First-principles data

With r2SCAN, we obtain for MoCrGaC [P-6m2, hexagonal] a Curie temperature of 269 K, a mean field temperature of 754 K, a Curie Weiss temperature of 754 K and a magnon bandwidth of 419 meV.

Calculations on a vacant Nb site in indium niobate [C2/m, monoclinic] with r2SCAN with HSE06 band edges yield a unpaired electrons (charge +3) of 2.

Calculations on strontium sulfate [P6<sub>4</sub>22, hexagonal] (600 K) with r2SCAN yield a lattice thermal conductivity (c) of 2.5 W/(m K).

With r2SCAN+rVV10, we obtain for 1T-niobium disulphide [P-3m1, trigonal] a daylight through a 10 nm film of 56 %.

Calculations on LaNi4B [P6/mmm] with r2SCAN yield a width of hyperbolic range of 0.00 eV.

Calculations on free holes in BaHfOS<sub>2</sub> [P4/mmm, tetragonal] with HSE06 + spin-orbit coupling yield a Seebeck coefficient at 300 K (doping 1e+19 per cm³) of 291 μV/K and a Seebeck coefficient at 300 K (doping 1e+20 per cm³) of 146 μV/K.

With r2SCAN, we obtain for Fe<sub>7</sub>Zn [I4/mmm, tetragonal] a universal anisotropy index of 3.0.

With r2SCAN + spin-orbit coupling, we obtain for LaCo3 [R-3m] a magnetic anisotropy constant of 0.10 MJ/m³ and a magnetic anisotropy energy of 0.015 meV per magnetic atom.